r²SCAN predicts that a defect pair of Sn at a substitutional site and N at a substitutional site in diamond cubic elemental silicon (charge 0, C3v symmetry, local vibrational mode: the only one, 2-fold degenerate) has a mode kinetic energy fraction on the defect N of 0.77, a fraction of the mode's kinetic energy on a Si atom 1.87 Å from the defect's N atom (larger fraction of 2 such atoms) of 0.07, a lesser of the fractional contributions to the mode kinetic energy from the 2 Si neighbours 1.87 Å away from the N of the defect of 0.07 and a kinetic energy fraction of the mode localized on a Si neighbor at 1.88 Å from the defect N of 0.07.
HSE06 predicts that interstitial C in monoclinic ZrO2 (space group P21/c) (in its lowest form at each charge) (remark: not checked against measurements) has a minimum principal component of the elastic dipole tensor, charge state +4, Fermi level at the valence band maximum (positive for expansion) of 9.3 eV, an intermediate principal value of the elastic dipole tensor (positive = expansive) for charge state +4, Fermi level at the VBM of 13.0 eV and a P_max(q = +4, EF = E_VBM), largest eigenvalue of the elastic dipole tensor (positive = expansion) of 28.2 eV.
RPBE//rev-vdW-DF2 gives CH3OH* → CH3* + OH* on W(110) (remark: a structure isn't fully relaxed) a forward activation barrier from the adsorbed reactant of 1.14 eV and an Ea,app (from the gas-phase reactant) of 0.81 eV.
HSE06 on r²SCAN+rVV10 geometries predicts that the 180° domain boundary on (21-30) in wurtzite AlN (an IDB* with a kink every 2½ cells, whose step moves those kinks) (remark: not checked against measurements) has a domain-wall energy of 282.7 mJ/m² and a barrier to domain-wall propagation by one step, whole wall moving together of 198.1 mJ/m².